Computed values

LDA gives Ga2 Se1 Te2 (space group Imm2) an atomic volume of 28 Å^3/atom. r2SCAN+rVV10 gives Tl2MnCl5Br (space group I4mm) a m_e* of 0.66 m_0. PET-OMat-S (machine-learned potential) predicts that the scandium titanium niobium germanide Sc2TiNbGe2 (space group P-4m2) has a Voigt–Reuss–Hill shear modulus of 46.26 GPa, an E_VRH of 120.2 GPa, an elastic tensor component C11 of 129.4 GPa, an elastic tensor component C12 of 100.1 GPa, an elastic tensor component C13 of 58.59 GPa and an elastic tensor component C33 of 205.0 GPa. PBEsol+DMFT predicts that HfNbSi2C4 (space group P3m1) has a largest persistent d-electron local moment in the paramagnet of 0.087 μB, a largest instantaneous d-shell moment m_inst of 1.612 μB and a quasiparticle mass renormalization of 1.034. HSE06 gives Cd1 Cl2 H2 O2 Sr1 (space group P3m1) a density of 3.742 g/cm³, a mean nearest-neighbour (NN) spacing of 1.771 angstrom, a unit-cell edge length a of 3.921 angstrom, a cell parameter along the c axis of 10.16 angstrom and a mean distance d_avg of the 3 nearest atoms from the Sr site of 2.413 angstrom. LDA gives Be3 Hg2 Se3 Te2 (space group Cm) (remark: doubtful: the gap is so narrow that the bands may be inverted) a m_e* of 0.10 m_0. PET-OMat-S (machine-learned potential) gives the cerium palladium phosphide CePdP (space group P6_3/mmc) a lowest q = 0 optical phonon frequency ν_opt (minus sign if imaginary) of 58.54 cm-1. PET-OMAD-S (machine-learned potential) predicts that θ-Al2Cu (space group I4/mcm) (remark: without LO-TO splitting) has an ω_max(Γ) of 318 cm-1. r2SCAN gives Nb3Mo3AlSn intermetallic (space group R3) a density of 8.757 g/cm³, a mean nearest-neighbour (NN) spacing of 2.591 angstrom, a unit-cell edge length a of 7.260 angstrom, a cell parameter along the c axis of 8.877 angstrom and an average distance from the Mo site to its first coordination shell of 2.503 angstrom. PET-OMAD-S (machine-learned potential) predicts that As2 Bi1 In4 N1 (space group R3m) has a Voigt–Reuss–Hill shear modulus of 14.26 GPa, an E_VRH of 39.27 GPa, an elastic tensor component C11 of 69.47 GPa, an elastic tensor component C12 of 45.75 GPa, an elastic tensor component C13 of 37.57 GPa and an elastic tensor component C33 of 102.2 GPa. WC gives the beryllium zinc telluride BeZnTe2 (space group Pmc2_1) a m_e* of 0.32 m_0. HSE06 predicts that Cu2 Si1 Te3 (space group Imm2) has an average DOS within approximately ±0.2 eV of the Fermi level of 0.043 states/eV per atom. PET-OMAD-S (machine-learned potential) predicts that Ta5Mo2 (space group I4/mmm) (remark: without LO-TO splitting) has an ω_max(Γ) of 218 cm-1. r2SCAN gives the barium scandium vanadium oxide Ba2ScVO6 (space group Fm-3m) a ΔE_f of -3.3 eV per atom. PBEsol predicts that triclinic copper tungstate (remark: not the ground state) has a lowest q = 0 optical phonon frequency ν_opt (minus sign if imaginary) of 88.14 cm-1. SCAN predicts that CrB (chromium monoboride) (space group Cmcm) (+1.5% [001]/[010] shear strain) has an average DOS within approximately ±0.2 eV of the Fermi level of 0.595 states/eV per atom, a ⟨v_F⟩ of 3.625 10⁵ m/s, an E_strained − E_unstrained of 1.318 meV atom⁻¹ and a shearing stress (τ) of 3.476 GPa.